ωB97M-V with measured sublimation enthalpies gives the reaction W(CO)6(g) + 6 H2O(g) → W(s) + 6 CO2(g) + 6 H2(g) (remark: this method missed its lab check) a ΔH$_{r}$ at 298 K of -0.19 eV.
r²SCAN predicts that the $\mathrm{La_{Zr}}$-$\mathrm{N_{O}}$ associate in monoclinic zirconium oxide [P2$_{1}$/c] (ground-state structure at each charge state q) (remark: the supercell may bias an open shell's anisotropy; not checked against measurements) has a lowest eigenvalue of the elastic dipole tensor in charge state +1, with the Fermi level at the VBM (positive for lattice expansion) of 13.3 eV, an intermediate principal value of the elastic dipole tensor (positive = expansive) for charge state +1, Fermi level at the VBM of 21.7 eV and a highest elastic dipole principal value for the defect with charge +1, Fermi level at the top of the valence band (expansion positive) of 27.5 eV.
TASK gives a regular Hf atom (as a self-trapping site) near the interface of HfO2/nitrided SiO2 on Si(001) (located 3.3 Å into the amorphous HfO$_{2}$ film from interface 3, the second SiO$_{2}$/HfO$_{2}$ interface, bonded to 5 O atoms) (remark: one site in one model; shallow levels aren't counted) an equilibrium charge state for any Fermi level position in the Si gap of 0.00 e.
RPBE//r2SCAN+rVV10 gives the reaction HfH4* → HfH4(g) at the added Hf atom (originally bonded to 6 F) on HfF$_{4}$(100) carrying one additional HfF$_{4}$ formula unit (surface area of 1.52 nm² per cell) (remark: not checked against measurements) an E$_{des}$(etch product) of 2.51 eV.
ωB97M-V//ωB97X-D3(BJ) predicts that the gas-phase dissociation Mg(OH)(dmap) → Mg(dmap) + OH (dmap: 1-dimethylamino-2-propoxo) (remark: not checked against measurements) has a bond dissociation energy D_0 of 4.99 eV.
HSE06 ΔSCF on r2SCAN geometries predicts that an O atom (neighbours Zn at 1.87 Å (which has 4 O), Zn at 1.91 Å (4 O), Zn at 2.01 Å (4 O), Zn at 2.02 Å (4 O)) in a-GaZnO (Ga:Zn = 1:5) (pristine, quenched model 6) (remark: not checked against measurements; a learned potential made the glass) has an O 1s XPS binding energy shift vs. the mean over O atoms in the defect-free film of 0.13 eV.
rev-vdW-DF2 gives a single GaSe-type InS layer on a single ZrSe$_{2}$ layer in antiparallel orientation and AbC BaaB registry (stacking sequence read from the bottom up, capital letters denote anions, lattice-matched by strain) (remark: not checked against measurements) a Δφ (electrostatic potential in vacuum, above minus below) of -86.8 mV, an interlayer shear mode of rigid layers of 12.3 cm⁻¹ and an interlayer breathing mode frequency in the rigid-layer approximation of 28.2 cm⁻¹.
r2SCAN+rVV10 gives the band of the symmetric Ge-H stretch of GeH3 bonded to Ge (one mode per cell) at the reacting site after the step Ge2H6(g) → Ge2H5* + H* (at the two atoms of one dimer (bare Ge and bare Ge)) on otherwise H-covered Si(001)-2×1 (2.4 nm² cell) (remark: the product may have lower forms) a harm. freq. of 2126 cm⁻¹, a Morse-corrected vibrational frequency of 2049 cm⁻¹ and a ν̃_harm with H replaced by ²H of 1507 cm⁻¹.
harmonic transition-state theory on RPBE//rev-vdW-DF2 gives Ta(CH$_{3}$)$_{3}$Cl$_{2}$* dissociation to Ta(CH$_{3}$)$_{2}$Cl$_{2}$* and CH$_{3}$* on the Si-terminated TaSi$_{2}$(10$\bar{1}$2) surface at a precoverage of 13.8 H nm⁻² (in-plane cell area 1.53 nm²) (remark: the surface itself rearranges; may be too fast, as any rise to the separated fragments isn't counted; the reactant is unbound in this method, so this means little) a log10 of the forward rate constant in s⁻¹ at 200 °C of -3.1, a log10 of the forward rate constant in s⁻¹ at 300 °C of -0.6 and a log10 of the forward rate constant in s⁻¹ at 400 °C of 1.1.
r2SCAN with a full core hole gives an O atom (of a hydroxyl; neighbours Ga at 1.89 Å (which has 4 O), Ga at 2.00 Å (5 O); H at 0.967 Å; 0.97 Å from the defect) at interstitial H (charge +1; as a hydroxyl; nearest metals Ga at 2.5 Å, Ga at 2.5 Å, Ga at 2.7 Å, Ga at 2.8 Å and Ga at 3.1 Å) in a-InGaO (In:Ga = 1:5) (smeared by 1 eV, energy axis anchored to the peak position measured for ZnO) (remark: not checked against measurements; a learned potential made the glass) an O K-edge XANES peak height (absolute cross section, peak 1 of 4) of 1.63 Mb, an oxygen K-edge photoabsorption cross section at peak 2 of 4 of 0.74 Mb, an O K-edge absorption cross section at the 3rd of 4 peaks of 0.59 Mb and a σ$_{peak}$ (O K-edge, peak 4 of 4) of 0.54 Mb.
r2SCAN + harmonic transition-state theory gives migration of the He interstitial in titanium trialuminide [I4/mmm] (in the (001) plane, along the fastest axis) (remark: not checked against measurements; most of the impurity would be trapped at vacancies, so a measured diffusivity would be lower) a log10 of the diffusion coefficient in m²/s at 100 °C of -14.7, a log10 of the diffusion coefficient in m²/s at 400 °C of -10.4, a log10 of the diffusion coefficient in m²/s at 800 °C of -8.3, an activation energy for diffusion from the Arrhenius slope at 400 °C of 0.73 eV and a base-10 logarithm of the Arrhenius prefactor for diffusion in m²/s at 400 °C of -4.9.
ωB97M-V/SMD//B3LYP-D4 predicts that the rupture of the Ge–N bond of GeF$_{3}$-NHGe(OH)$_{3}$ (a molecular model of the oxidised surface of germanium nitride) by the OH⁻ anion in water (with 3 extra explicit water molecules and 1 M etchant, via an associative route other than the lowest route identified) (remark: this method missed its lab check; rough, as a constrained structure stands in for a saddle) has an activation free energy at 25 °C (largest rise from the reactants or any earlier minimum) of 44.5 kJ/mol.
r2SCAN on HSE06 geometries gives La on Hf's site next to Si on Hf's site in HfO2 [Pca21] (charge 0, spin 1/2, about C1 symmetry, nucleus: Hf with 7 O at 2.05 to 2.31 Å, 2.16 Å from the atom with the most spin) (remark: a lower, rearranged state exists; the electron may be partly the host's own; the isotropic part lacks core polarization) a ¹⁷⁷Hf Fermi contact hyperfine interaction of -5.27 MHz and an axial part (A∥ − A$_{iso}$)/2 of the ¹⁷⁷Hf hyperfine tensor of 2.11 MHz.
r²SCAN gives a Ga atom (bonded to 4 O; 2.68 Å from the defect) at interstitial H (charge -1; as H on metal; nearest metals In at 1.8 Å, In at 2.1 Å, Ga at 2.7 Å, Ga at 2.8 Å and In at 3.2 Å) in a-InGaZnO (In:Ga:Zn = 2:3:1) (remark: not checked against measurements; a learned potential made the glass; the structure isn't a minimum in HSE06; usually not the lowest form at this charge; includes a lasting rearrangement of the glass; without the cell's charged background, about 0.2 eV higher per unit of positive charge; with the core hole its sign may differ) an initial-state Ga 1s core-level binding energy shift relative to the Ga average in the defect-free film of -0.15 eV and a change in the atom's initial-state Ga 1s binding energy on introducing the defect of -0.15 eV.
r²SCAN gives an O atom (bonded to 1 In and 3 Zn; 3.22 Å from the defect) at an O vacancy (charge 0; the missing O was bonded to 2 In, 1 Ga and 1 Zn; nearest metals In at 1.7 Å, Zn at 1.9 Å, Ga at 2.1 Å, In at 2.7 Å and Zn at 3.7 Å) in a-InGaZnO (In:Ga:Zn = 2:1:3) (remark: such values missed their lab check; a learned potential made the glass) a nuclear quadrupole coupling constant C_Q of ¹⁷O of 2.31 MHz and an EFG tensor asymmetry of 0.63.
harmonic transition-state theory on RPBE//rev-vdW-DF2 predicts that the reaction Ru(CH3C(O)CHC(CH2)O)(acac)* → Ru(acac)* + CH3C(O)CHC(CH2)O* on Al/Ru-terminated RuAl(110) (acac: acetylacetonate) (remark: DFT didn't follow the whole path) has a log10 of the forward rate constant in s⁻¹ at 200 °C of 2.7, a log10 of the forward rate constant in s⁻¹ at 300 °C of 4.7, a log10 of the forward rate constant in s⁻¹ at 400 °C of 6.2 and a log10 of the reverse reaction rate per site in s⁻¹ at unit coverages and 300 °C of 0.2.
ωB97M-V/SMD//B3LYP-D4 gives the aqueous cleavage of the Si-O bond of Si(CH3)2-O in the ring Si(CH3)2O(SiH2O)3 (a cluster model of a low-k organosilicate) by water (3 further explicit waters, in pure water, direct path with no adduct) (remark: this method missed its lab check) an E$_{elec}$(RC) rel. to isolated reactants of -33.3 kJ/mol, an electronic energy of the transition state relative to the separated reactants (Si-O forms, Si-O breaks and 4 H transfers) of 77.2 kJ/mol and a ΔE$_{elec}$ of the product complex vs. separated reactants of -22.3 kJ/mol.
HISS gives an O vacancy with 2 N in place of 2 O beside it near the interface of amorphous Al2O3 on amorphous InGa3Zn2O8 (0.7 Å into the amorphous Al2O3 from interface 1) (remark: one site in one model; the defect moves or rebonds away from this site; includes a wider rearrangement of the stack; an unsure charge correction; the same calculation in HSE06 missed its lab check) a Fermi level above the amorphous InGa$_{3}$Zn$_{2}$O$_{8}$ VBM at which charge states +6 and +4 have equal formation energy of 1.01 eV.
ωB97X-D3(BJ) gives the gas-phase reaction Mo((CH3)3CN)2(N(CH3)2)2 + SiH3OH → Mo((CH3)3CNH)((CH3)3CN)(N(CH3)2)2(OSiH3) (second reactant: a molecular model of a lone silanol, in its smallest model; surface modeled: silica) a Hirshfeld atomic charge q(Mo) in the product of 0.84 e.
r2SCAN+rVV10//rev-vdW-DF2 predicts that the reaction Ni(EtCp)2* + H* → Ni(EtCp)* + EtCpH* on Al-terminated NiAl(100) (EtCpH: 1-ethylcyclopentadiene) (remark: this method puts whole depositions too far uphill) has a surface reaction energy ΔE, each adsorbate in its own cell of -3.45 eV.
ωB97M-V//ωB97X-D3(BJ) predicts that the gas-phase dissociative electron attachment e⁻ + PdCp2 → PdCp + Cp⁻ (remark: not checked against measurements; a ground state's spin is unsure; a structure keeps a stray imaginary mode) has a thermochemical onset at 0 K of 0.53 eV.
HSE06-D3(BJ) on r2SCAN+rVV10 geometries gives a bilayer of GaSe-type GaInS2 (S-In-Ga-S from the bottom) on SnS2 in AbC CbbC stacking (stacking sequence read from the bottom up, capital letters denote anions, lattice-matched by strain) (remark: not checked against measurements; sensitive to the layer spacing, which this method didn't relax) an energy relative to AbC AccA stacking of 107.06 meV per unit cell.
HSE06 on r2SCAN geometries gives a Ga atom (neighbours O at 1.86, 1.99, 2.02 and 2.03 Å; nearest metal Ga at 2.92 Å; 1.67 Å from the defect) with the most spin in its sphere at an O vacancy holding one H (charge 0; as H on metal; the missing O was bonded to 3 Ga; nearest metals Ga at 1.5 Å, Ga at 1.7 Å, Ga at 2.7 Å, Ga at 2.8 Å and Ga at 3.4 Å) in amorphous Ga2O3 (remark: a learned potential made the glass; this form is never the stable one in HSE06) an atomic s spin population ρ$_{s}$ in the PAW sphere of 0.129 electrons, an atomic p spin population (PAW sphere) of 0.106 electrons and a n$_{d}$↑ − n$_{d}$↓ in the atom's PAW sphere of 0.011 electrons.
LAK ΔSCF on r2SCAN geometries predicts that a Ga atom (neighbours O at 1.88, 1.93, 1.93 and 1.94 Å; H at 1.68 Å; nearest metal Ga at 3.05 Å; 1.68 Å from the defect) at an O vacancy holding one H (charge -1; as H on metal; the missing O was bonded to 1 In, 2 Ga and 1 Zn; nearest metals Zn at 1.9 Å, Ga at 1.9 Å, In at 2.5 Å, Ga at 2.9 Å and Ga at 3.1 Å) in InGaZnO$_{4}$ (amorphous) (remark: not checked against measurements; a learned potential made the glass; it may ionize in a larger cell; metals trap two of the electrons, and in HSE06 such forms are almost never as stable as charge +1; includes a lasting rearrangement of the glass; without the cell's charged background, about 0.2 eV higher per unit of positive charge) has a Ga 2p XPS binding energy shift vs. the mean over Ga atoms in the defect-free film of 0.10 eV.